DFT results

Task: estimate the ωB97M-V//r2SCAN+rVV10 result for the reaction O-H* + Ni(dmap)2 → O-Ni(dmap)* + Hdmap (Ni(dmap)2 = bis(1-dimethylamino-2-propoxo)nickel) on amorphous SiO<sub>2</sub> surface bearing 4.1 OH groups per nm² (A = 1.45 nm² per cell) (remark: not checked against measurements; one patch of a glass that a learned potential made; the slab has a lower form).
Answer: ΔE, separated reactants → adsorbed products -2.07 eV, reaction energy from the separated reactants to the separated products -0.48 eV and desorption energy E<sub>des</sub> of the gas-phase product 1.59 eV

Q: What does rev-vdW-DF2//r2SCAN+rVV10 give for the reaction WOCl4 → WOCl3* + Cl* at a full inhibitor layer of butanethiol (bound by BuSH → C4H9S* + ½ H2; 5.6 per nm²), less one molecule per cell, on bare (100) face of TiN (A = 1.78 nm² per cell) (remark: not checked against measurements; other bonds change too; the inhibitors move aside, over an unknown barrier; the reference layer relaxed to a lower form; the top may be a constrained point on the way into the layer)?
A: The E<sub>TS</sub> relative to the separated reactants is 0.36 eV and the change in transition-state energy due to the inhibitor (inhibited − uninhibited, most favorable site on each) is 4.09 eV.